Simulation summary

1. Zn-Hf codoped zincblende AlN with 25% and 25% of the cations replaced, respectively, stress-free, one quasi-random Al24Zn12Hf12N48 cell: DFT (LDA) (remark: not checked against measurements) energy relative to the wurtzite phase 47.9 meV per formula unit
2. Er-substituted GaN in the zinc blende structure, with an Er cation site fraction of 25%, stress-free, one quasi-random Ga36Er12N48 cell: DFT (LDA) (remark: not checked against measurements) energy relative to the wurtzite phase 66.4 meV per formula unit
3. indium-doped Al<sub>0.83</sub>Sc<sub>0.17</sub>N, hexagonal BN-like polymorph with planarity enforced, 8.33% cation-site doping, stress-free, one quasi-random Al36Sc8In4N48 cell: DFT (r2SCAN) (remark: not checked against measurements) energy relative to the wurtzite phase 193.6 meV per formula unit
4. lanthanum-doped Al<sub>0.67</sub>Sc<sub>0.33</sub>N, hexagonal BN-like polymorph with planarity enforced, 4.17% cation-site doping, stress-free, one quasi-random Al30Sc16La2N48 cell: DFT (r2SCAN) (remark: not checked against measurements) energy relative to the wurtzite phase 138.6 meV per formula unit
5. zinc blende Ga0.75Sc0.25N with Lu on 4.17% of the cation sites, stress-free, one quasi-random Ga34Sc12Lu2N48 cell: DFT (LDA) (remark: not checked against measurements) energy relative to the wurtzite phase 56.5 meV per formula unit
6. zinc blende GaN with Sr on 8.33% of the cation sites and Zr on 8.33% of the cation sites, stress-free, one quasi-random Ga40Sr4Zr4N48 cell: DFT (PBEsol) (remark: not checked against measurements) energy relative to the wurtzite phase 26.6 meV per formula unit
7. Li-In codoped zincblende ZnO with 4.17% and 4.17% of the cations replaced, respectively, stress-free, one quasi-random Zn44Li2In2O48 cell: HSE06 on r²SCAN+rVV10 geometries (remark: not checked against measurements) energy relative to the wurtzite phase 33.3 meV per formula unit
8. rock-salt GaN co-doped with 4.17 at.% Ca and 4.17 at.% Zr (cation basis), stress-free, one quasi-random Ga44Ca2Zr2N48 cell: DFT (LDA) (remark: the same calculation in r2SCAN+rVV10 missed its lab check) energy relative to the wurtzite phase 713.7 meV per formula unit
9. rock salt Al0.75Sc0.25N with Be on 4.17% of the cation sites and O on 4.17% of the anion sites, stress-free, one quasi-random Al34Sc12Be2N46O2 cell: DFT (LDA) (remark: the same calculation in r2SCAN+rVV10 missed its lab check) energy relative to the wurtzite phase 70.4 meV per formula unit
10. chromium-doped AlN, hexagonal BN-like polymorph with planarity enforced, 25% cation-site doping, stress-free, one quasi-random Al36Cr12N48 cell: DFT (r2SCAN) (remark: not checked against measurements; a structure has almost no gap, so the k-mesh may be too coarse; an electronic state is unsure) energy relative to the wurtzite phase 60.8 meV per formula unit
11. calcium-doped ZnO, rocksalt phase, doping level 8.33% of cation sites, stress-free, one quasi-random Zn44Ca4O48 cell: HSE06 on r²SCAN+rVV10 geometries (remark: the same calculation in r2SCAN+rVV10 missed its lab check) energy relative to the wurtzite phase 222.4 meV per formula unit
12. layered hexagonal (held flat) Al0.67Sc0.33N with B on 4.17% of the cation sites, stress-free, one quasi-random Al30Sc16B2N48 cell: DFT (LDA) (remark: not checked against measurements) energy relative to the wurtzite phase 73.7 meV per formula unit
13. Sc-substituted AlN in the zinc blende structure, with a Sc cation site fraction of 33.3%, stress-free, one quasi-random Al32Sc16N48 cell: DFT (r2SCAN) (remark: not checked against measurements) energy relative to the wurtzite phase 118.1 meV per formula unit
14. gadolinium-doped Al<sub>0.67</sub>Sc<sub>0.33</sub>N, rocksalt phase, doping level 8.33% of cation sites, stress-free, one quasi-random Al28Sc16Gd4N48 cell: r²SCAN+rVV10 (remark: this method missed its lab check) energy relative to the wurtzite phase 159.4 meV per formula unit
15. Ca-Si codoped zincblende GaN with 16.7% and 16.7% of the cations replaced, respectively, stress-free, one quasi-random Ga32Ca8Si8N48 cell: DFT (r2SCAN) (remark: not checked against measurements) energy relative to the wurtzite phase 34.4 meV per formula unit
16. Lu-substituted Al<sub>0.83</sub>Sc<sub>0.17</sub>N in the zinc blende structure, with a Lu cation site fraction of 8.33%, stress-free, one quasi-random Al36Sc8Lu4N48 cell: HSE06 on r²SCAN+rVV10 geometries (remark: not checked against measurements) energy relative to the wurtzite phase 95.4 meV per formula unit